{"compound": "adsorbed F₂ on rutile TiO₂(110) after chlorination to 2.6 terminal plus 2.6 bridging Cl per nm²", "system": "coverage 0.87 per nm², reacted: split into 2 × F (on Ti), 1 F-F bond opened", "method": "RPBE-D3//r²SCAN+rVV10", "remark": "not checked against measurements; depends on the slab's thickness; other products may be lower", "reactive adsorption energy E_ads vs. gas-phase adsorbate (more negative = stronger binding) [eV]": -4.64}
{"compound": "InMe3 adsorbed on bare Si(111), with adatoms and rest atoms (2×2)", "system": "coverage 0.65 per nm², reacted: split into InCH3 (on Si) and 2 × CH3 (on Si), 2 In-C bonds opened", "method": "ωB97M-V//r²SCAN+rVV10", "remark": "the same calculation in r2SCAN+rVV10 missed its lab check; other products may be lower", "reactive adsorption energy E_ads vs. gas-phase adsorbate (more negative = stronger binding) [eV]": -4.63}
{"compound": "SiMe3(NHSiMe3) adsorbed on bare TiN(111), ending in Ti", "system": "coverage 0.68 per nm², reacted: split into Si2C6H13N (on Ti) and 6 × H (on Ti), 6 C-H bonds opened", "method": "vdW-DF2", "remark": "the same calculation in r2SCAN+rVV10 missed its lab check; other products may be lower", "reactive adsorption energy E_ads vs. gas-phase adsorbate (more negative = stronger binding) [eV]": -9.06}
{"compound": "ZnEt2 adsorbed on bare amorphous HfO2", "system": "coverage 0.84 per nm², reacted: split into ZnC2H5 (on O) and C2H5 (on Hf), 1 Zn-C bond opened", "method": "rev-vdW-DF2//r²SCAN+rVV10", "remark": "not checked against measurements; one small patch, and a learned potential made the glass; other products may be lower", "reactive adsorption energy E_ads vs. gas-phase adsorbate (more negative = stronger binding) [eV]": -1.73}
{"compound": "O₂ adsorbed on the clean Re(0001) surface", "system": "coverage 0.95 per nm², reacted: split into 2 × O (on Re), 1 O-O bond opened", "method": "vdW-DF2", "remark": "the same calculation in r2SCAN+rVV10 missed its lab check; other products may be lower", "reactive adsorption energy E_ads vs. gas-phase adsorbate (more negative = stronger binding) [eV]": -7.01}
{"compound": "GaMe3 adsorbed on bare diamond(100), with symmetric dimers (2×1)", "system": "coverage 0.99 per nm², reacted: split into GaCH3 (on C) and 2 × CH3 (on C), 2 Ga-C bonds opened", "method": "ωB97M-V//r²SCAN+rVV10", "remark": "the same calculation in r2SCAN+rVV10 missed its lab check; other products may be lower", "reactive adsorption energy E_ads vs. gas-phase adsorbate (more negative = stronger binding) [eV]": -5.46}
{"compound": "EtOH adsorbed on β-Si3N4(0001) with 6.0 Cl and 6.0 NH per nm²", "system": "coverage 0.67 per nm², reacted: split into C2H5O (on Si) and HCl (with Cl from the surface, unbound), 1 O-H bond opened", "method": "ωB97M-V//r²SCAN+rVV10", "remark": "not checked against measurements; other products may be lower", "reactive adsorption energy E_ads vs. gas-phase adsorbate (more negative = stronger binding) [eV]": -0.63}
{"compound": "PH₃ on the GaN(0001) surface with three Cl atoms per four top-layer Ga", "system": "coverage 0.95 per nm², reacted: its P on 1 Ga, Cl came loose from the slab, and in the surface 6 Ga-Cl bonds opened and 2 Ga-Cl bonds formed", "method": "r²SCAN+rVV10", "remark": "not checked against measurements; the slab has an unscreened polarization field; other products may be lower", "reactive adsorption energy E_ads vs. gas-phase adsorbate (more negative = stronger binding) [eV]": -0.59}